Within r2SCAN meta-GGA, MnCo2GaN in No. 123 is found to have a Mn 3d contribution to N(EF) in states per eV per Mn atom of 0.49, a Co 3d contribution to N(EF) in states per eV per Co atom of 0.82, a Ga 4s contribution to N(EF) in states per eV per Ga atom of 0.069, a Ga 4p contribution to N(EF) in states per eV per Ga atom of 0.15 and a N 2p contribution to N(EF) in states per eV per N atom of 0.13. CsCeIn2I6 in R3 was studied in HSE06 hybrid DFT, where its calculated E_gap equals 2.85 eV. Ba2Ag3AuGa4 in No. 115 was studied in r2SCAN meta-GGA, where its intraband plasma frequency equals 4.28 eV, its rms band velocity at the Fermi level equals 5.35 ×10⁵ m/s, its resistivity–mean free path product (ρλ) equals 15.6 ×10⁻¹⁶ Ω m², its minimum unscreened plasma frequency equals 2.82 eV, its largest principal value of ωp equals 4.85 eV and its ρλ product along the best axis equals 11.9 ×10⁻¹⁶ Ω m². Within r2SCAN meta-GGA, BaCaAgZn in No. 216 is found to have an unscreened intraband plasma energy of 4.27 eV, a lowest plasmon frequency of 3.86 eV, a width of the transparent region above the plasmon frequency of 0.00 eV, a plasmonic quality factor −ε1/ε2 at 633 nm of 0.33, a solar absorptance αs (opaque) of 39 % and a visible light transmittance of a 10 nm film of 46 %. LaPt2CuZn in I-4m2 was studied in r2SCAN meta-GGA, where its reflectivity (450 nm) equals 48 %, its reflectivity (550 nm) equals 45 %, its reflectivity (633 nm) equals 48 % and its reflectivity (650 nm) equals 50 %. orthorhombic-I zirconium(IV) oxide in No. 61 was studied in r2SCAN meta-GGA, where its conduction-band density-of-states effective mass equals 4.3 m₀, its conduction band effective density of states Nc at 300 K equals 2.2e+20 cm^-3, its energy difference between the first and second conduction bands equals 0.00 eV, its effective mass of holes equals 2.9 m₀, its valence band DOS mass equals 5.3 m₀ and its NV (300 K) equals 3.1e+20 cm^-3. Within HSE06 hybrid DFT, BaCd2As2S6 in No. 64 is found to have a calculated E_gap of 2.44 eV. Within r²SCAN+rVV10, Ag2MoO2F4 in No. 12 is found to have a me*[010] of 2.4 m₀, a me* (26° from [10−1]) of 20 m₀ and a me* (13° from [101]) of 25 m₀. Within r²SCAN+SOC, Ba3PbHf2O9 in P-3m1 is found to have a valence-band spin splitting Δv of 0.00 meV, a k-linear spin-splitting coefficient of the valence band of 0.00 eV Å, an energy separation of the spin-split conduction bands of 0.00 meV and a spin-splitting strength α in the conduction band of 0.00 eV Å. B2 HoHg was studied in r2SCAN meta-GGA, where its L* value equals 75, its a* equals 1, its colour coordinate b* equals -3 and its CIELAB chroma equals 4. Within r²SCAN+rVV10, CdZnSe2 in No. 8 is found to have a single-crystal elastic constant C44 of 25.5 GPa, a single-crystal elastic constant C55 of 22.1 GPa, a single-crystal elastic constant C66 of 15.0 GPa, a single-crystal elastic constant C15 of 2.6 GPa, a single-crystal elastic constant C25 of 6.6 GPa and a single-crystal elastic constant C35 of -9.6 GPa. Within r2SCAN meta-GGA, ScIr7 in No. 225 is found to have an Im ε_inter at ħω = 3 eV of 15 and an Im ε_inter at ħω = 5 eV of 9.9.